First-principles data

[HSE06] nitrogen substituting for oxygen near the interface of amorphous HfO₂ on amorphous In₃GaZn₂O₈, interface 1, depth 6.4 Å into a-In₃GaZn₂O₈, CN(Ga) = 1, CN(In) = 2, CN(Zn) = 1 (remark: one site in one model): M_tot (spin) for charge state +1 = 0.00 μ_B, minimum bond length at the N atom (N–O bond), charge state +1 = 1.507 angstrom, intrinsic atomic orbital (IAO) partial charge of N in charge state +1 = -0.70 e
[PBEsol] α-In₂Se₃-type monolayer In₂S₂Se (S-In-S-In-Se, bottom to top), the polar form is the one with its fourfold metal below, in a form with sixfold metals and the middle anion off-centre, on its own relaxed lattice (remark: not checked against measurements): total-energy difference E − E(polar) = -16.09 meV per 5-atom cell
[PBEsol on r2SCAN geometries] amorphous MoN with one Mo atom replaced by Hf, avg. over sites (remark: not checked against measurements; a learned potential made the glass): E_sub (vs. bulk Hf and bulk Mo) = -1.79 eV
[PBEsol on r2SCAN geometries] NbB₂ [P6/mmm], interstitial gold (Auᵢ) diffusion (remark: not checked against measurements): energy of the true interstitial relative to the lowest-energy configuration, in which it occupies a host site = 4.52 eV
[RPBE//rev-vdW-DF2] the reaction C2H6* → C2H5* + H* on Al-terminated Ni2Al3(10-11) (remark: not checked against measurements): energy change of the surface reaction, each species adsorbed on its own = -0.23 eV
[HSE06 on r2SCAN geometries] amorphous In-Ga-Zn oxide (In:Ga:Zn = 1:3:2), In atom (with a share of the trapped electrons; neighbours O at 2.07, 2.19 and 2.20 Å; nearest metal Ga at 2.54 Å; 2.72 Å from the defect) at interstitial H (charge -1; as a hydroxyl; nearest metals Ga at 2.4 Å, Ga at 2.7 Å, Ga at 2.7 Å, In at 2.7 Å and In at 2.8 Å) (remark: such values missed their lab check, which had only other elements; a learned potential made the glass; metals trap two of the electrons, and in HSE06 such forms are almost never as stable as charge +1): nuclear quadrupole interaction constant C_Q(¹¹⁵In) = -481 MHz, quadrupolar asymmetry parameter η_Q = 0.05
[r2SCAN+rVV10//rev-vdW-DF2] the reaction AlH3(N(CH3)3)* → AlH2(N(CH3)3)* + H* on Al-terminated Al3Ti(110) precovered with 10.0 Cl per nm², 1.4 nm² cell (remark: the same calculation in rev-vdW-DF2 missed its lab check on clean surfaces' barriers; the surface itself rearranges; an adsorbed state may be short-lived; it may split as it lands; the layer has a lower arrangement that the search missed; the layer rearranges into a higher form than its reference, and a lower one may exist; may include a further rebuilding of the surface; no saddle, and the path may rise further): forward barrier on the proposed reaction coordinate, measured from the adsorbed reactant = 0.83 eV
[r2SCAN with HSE06 band edges] luzonite-type AlGa₃As₄, chromium at the aluminum position, alloy with an ordered atomic arrangement (remark: a charge may not be stable; this method missed its lab check): lowest stable charge state = -2 e
[RPBE//r2SCAN+rVV10] bare r-TiO₂(110) (r = rutile), ligand transfer O* + SiF4 → O-SiF3* + F*, which hands F to a top Ti atom (originally bonded to 5 O), 1.15 nm^2 surface supercell (remark: not checked against measurements; sensitive to the slab's thickness): intrinsic activation energy (relative to the adsorbed reactant) = 0.57 eV, ΔE_TS (relative to the separated reactants) = 0.83 eV, reverse activation energy = 1.24 eV, effective activation energy E_a,eff (largest uphill climb from any state to a later one) = 0.83 eV
[HISS] F on O's site in amorphous In-Ga oxide (In:Ga = 1:1), at an O site originally bonded to Ga at 1.84 Å, Ga at 1.85 Å, In at 2.18 Å (remark: a learned potential made the glass; not checked against measurements; one site in one model): Fermi level, counted upwards from the conduction band minimum, at which the ion takes two electrons and parts into a neutral O vacancy and a distant ion (charge +1) = 0.24 eV
[r2SCAN] amorphous gallium zinc oxide with an atomic Ga:Zn ratio of 1:1, Zn atom (bonded to 4 O at 1.91 to 2.01 Å), pristine structure from quench run 3 (remark: such values missed their lab check; a learned potential made the glass): C_Q (e²qQ/h) of ⁶⁷Zn = -12.8 MHz, quadrupolar asymmetry parameter η_Q = 0.35
[PBEsol on HSE06 geometries] ZrSiO4 [I41/amd], Al on Si's site next to N on O's site, charge +3, spin 1/2, about C1 symmetry, nucleus: O with 1 N at 1.16 Å and 2 Zr at 2.44 to 2.65 Å, 1.16 Å from the atom with the most spin: Fermi contact hyperfine coupling a_iso of ¹⁷O = 1.27 MHz, ¹⁷O dipolar hyperfine coupling T (A∥ = a_iso + 2T) = -43.1 MHz, C_Q(¹⁷O) = 6.54 MHz, spin density integrated over the atom's Voronoi cell = 0.240 electrons
[r2SCAN+rVV10] acetylacetone (enol) adsorbed on graphite(0001), 0.77 intact molecules per nm²: electronic adsorption energy ΔE_ads, exothermic negative = -0.62 eV
[HSE06 on r2SCAN geometries] amorphous gallium zinc oxide with an atomic Ga:Zn ratio of 5:1, Ga atom (bonded to 4 O at 1.80 to 1.93 Å), pristine structure from quench run 6 (remark: such values missed their lab check; a learned potential made the glass): ⁷¹Ga quadrupole coupling constant (C_Q) = -24.8 MHz
[HSE06] beta-Ga₂O₃ [C2/m], complex of silicon at the gallium position and iron at the gallium position, energetically preferred configuration in each charge state (remark: the pair may not be bound; the supercell may bias an open shell's anisotropy; not checked against measurements): dΔE_f/dε for (001) in-plane biaxial strain (positive in tension), q = +2, ε_F = 0 at the VBM = 85 meV/%, slope of defect formation energy vs. tensile strain, uniaxial stress along [100], charge +2, Fermi level at the valence band edge = 35 meV/%
[r2SCAN] SrO [Fm3̄m], decohesion between adjacent (210) planes, cleaved between atomic layers 1.15 Å apart, each surface terminated by both Sr and O: decohesion stress at 0.15 Å opening without atomic relaxation = 7.00 GPa, decohesion stress at 0.3 Å opening without atomic relaxation = 11.0 GPa, decohesion stress at 0.45 Å opening without atomic relaxation = 13.0 GPa, decohesion stress at 0.6 Å opening without atomic relaxation = 13.6 GPa, decohesion stress at 0.8 Å opening without atomic relaxation = 13.2 GPa, decohesion stress at 1.05 Å opening without atomic relaxation = 11.8 GPa
[r2SCAN] Al at the Σ9 symmetric tilt GB in fcc Rh with boundary plane (114) and tilt axis [11̄0], substitutional at Rh site, 0.82 solute atoms/nm²: shortest Al-Rh contact = 2.53 angstrom, Al solute Bader net charge = 2.07 e, GB expansion along the plane normal, referenced to the clean GB = 0.00 angstrom
[RPBE//rev-vdW-DF2] fragmentation of surface-bound Co(CO)₃(NO) into surface-bound Co(CO)₂(NO) and CO on CoAl(110) with Al/Co termination and a pre-existing Co adlayer of 17.6 atoms nm⁻², cell cross-section 0.91 nm^2 (remark: may include the slab's own magnetism; only an estimate, as no saddle converged; further bonds break past the saddle): E_TS relative to the gas-phase reactant = -0.78 eV
[DD-PBE0] interstitial H in amorphous In-Zn oxide (In:Zn = 1:3), 153-atom sample no. 3, Fermi level at the conduction band minimum, against ½H2 (remark: a learned potential made the glass; the activation energy is too high, to judge by measurements): sum of the lowest formation energy and the long-range migration barrier, charge +1 = 0.13 eV
[HSE06] a Ge dangling bond (backed by three Ge) near the interface of Al2O3 on Ge(001), 0.7 Å into the Ge from interface 1, the upper (001) face of Ge against Al2O3, total charge 0, reaction: Ge-H + H2O → Ge-OH + H2 (remark: one path at one site in one model; an end point may not be fully relaxed; the path dips below its start; not checked against measurements): E(initial) w.r.t. isolated passivated site (q = 0) + gas-phase H₂O = 0.50 eV
[r2SCAN] Y at the bcc Mo Σ19 (116)[11̄0] symmetric tilt boundary, one segregated atom for every 0.61 nm² of boundary (remark: this method missed its lab check): impurity segregation energy from substitutional solution in bulk molybdenum, energetically most favourable site (negative if bound) = -2.74 eV
[HSE06-D3(BJ)//r2SCAN+rVV10] Al₂O₃ (amorphous, clean surface), etch step COF2(g) → COF (on 1 Al and 1 O) + F (on 1 Al), with the surface's O-Al parted (COF2 breaking its C-F bond), supercell cross-section 1.11 nm² (remark: one patch of a glass that a learned potential made): computed energy gap E_g of the thin slab with its surface states prior to the reaction = 5.36 eV, highest occupied level of the slab relative to the vacuum level before reaction = -8.05 eV, lowest unoccupied orbital energy of the initial slab on the absolute vacuum scale = -2.69 eV, computed E_gap (thin slab, incl. surface states, products adsorbed) = 5.50 eV
[rev-vdW-DF2] the reaction Al(CH3)2Cl* → Al(CH3)Cl* + CH3* on Al-terminated γ-TiAl(110) precovered with 17.5 Al per nm², 1.37 nm² cell (remark: the barrier may be too high, as the path starts above the reactants' lowest state): Al-C bond length in the transition state (breaking bond) = 2.73 angstrom, magnitude of the imaginary vibrational wavenumber at the saddle point, slab kept rigid = 39 cm-1, Bader charge on the adsorbate in the transition state (net) = -1.04 e, zero-point vibrational energy correction to the forward reaction barrier = -0.01 eV
[HSE06 on r2SCAN geometries] amorphous In-Ga-Zn oxide (In:Ga:Zn = 5:1:6), O atom (bonded to 4 In; 3.70 Å from the defect) at interstitial H (charge -1; as a hydroxyl; nearest metals In at 2.7 Å, Zn at 2.7 Å, Ga at 2.8 Å, Zn at 2.8 Å and Zn at 3.3 Å) (remark: such values missed their lab check; a learned potential made the glass; it may ionize in a larger cell; metals trap two of the electrons, and in HSE06 such forms are almost never as stable as charge +1): electric quadrupole coupling constant C_Q of the O-17 nucleus = -2.74 MHz
[r2SCAN+rVV10//rev-vdW-DF2] the reaction CoH(PF3)4* + H* → Co(PF3)4* + H2* on Co/Si-terminated CoSi(100) precovered with 10.2 H per nm², 1.56 nm² cell (remark: the same calculation in rev-vdW-DF2 missed its lab check on clean surfaces' barriers; the slab's lower magnetic state isn't used): transition-state energy relative to the separately adsorbed reactants = 0.67 eV
[r2SCAN on r2SCAN+rVV10 geometries] monoclinic HfO₂(001) after amination, with bridge-bonded NH₂ at 3.8 nm⁻² and bridge-bonded OH at 3.8 nm⁻², surface Hf atom (bonded to 5 O and N, and to N of the adsorbate; 1.2 Å below the adsorbate-free surface's top heavy atom) beside intact adsorbed NH3, surface coverage 0.95 nm⁻² (remark: the surface is metastable, as it has a lower form): Bader atomic charge q(Hf) in the electronic ground state = 2.60 e, Q_Bader of Hf (final state, incl. core-hole charge) = 2.73 e
[ωB97X-D3(BJ)] the gas-phase protolysis Pt(CH3)2(CO)2 + CH3OH → Pt(CH3O)(CH3)(CO)2 + CH4: Pt–C interatomic distance for the bond that reacts in the first reactant = 2.09 angstrom, MBO of the reacting Pt–C bond in reactant 1 = 0.88, first reactant's Hirshfeld charge on platinum = 0.27 e, d(H–O) of the reacting bond in the second reactant = 0.96 angstrom, second-reactant Mayer bond order for the H–O bond that undergoes reaction = 0.98
[PBEsol on r2SCAN geometries] amorphous Ta₅₀C₂₅N₂₅ with one Ta atom replaced by Pd, avg. over sites (remark: not checked against measurements; a learned potential made the glass; some hops end in hardly any well; sites were chosen for an easy hop of the host's atom): migration barrier into a neighboring Ta vacancy = 0.22 eV
[r2SCAN+rVV10//rev-vdW-DF2] conversion of Ta(CH₃O)₄(NH₃)* to Ta(CH₃OH)(CH₃O)₃(NH₂)* on N-terminated ε-TaN(101̄1) (remark: this method puts whole depositions too far uphill): energy change of the surface reaction, each species adsorbed on its own = 0.48 eV
[r2SCAN+rVV10] bare Ru(0001), band of the Si-Cl stretch of Cl bonded to Si (mixed with the Ru-Si stretch of Si bonded to three Cl and Ru; one mode per cell) at the reacting site after the step SiCl4 → SiCl3* + Cl*, 1.0 nm² cell (remark: the product may have lower forms): mean internuclear distance r of the bonds taking part in the stretch = 2.057 angstrom, Cartesian force constant of the bonded pair projected onto the bond axis = 14.0 eV/Å², relative contribution of the named vibration to the band = 78 %
[r2SCAN] ZrSi2 [Cmcm], C49 structure, axes c < a < b, in shear on (100) along [001], other stresses relaxed: true (Cauchy) shear stress when sheared by 1.4% = 1.74 GPa, true (Cauchy) shear stress when sheared by 3.5% = 4.31 GPa, true (Cauchy) shear stress when sheared by 7% = 8.33 GPa, true (Cauchy) shear stress when sheared by 10.5% = 11.9 GPa
[r2SCAN+rVV10] hydroxylated α-cristobalite SiO₂(101) (single silanols, 4.9 OH/nm²), C atom (in a molecule with no bond to the surface; bonded to H, C and 2 Co) of intact adsorbed dicobalt hexacarbonyl tert-butylacetylene, surface coverage 0.61 nm⁻²: d_C-H = 1.08 angstrom, bond length d(C-C) = 1.34 angstrom, d_min(C–Co) = 1.94 angstrom, longest C–Co bond length = 1.95 angstrom, height h above the top non-H atom of the adsorbate-free slab = 1.6 angstrom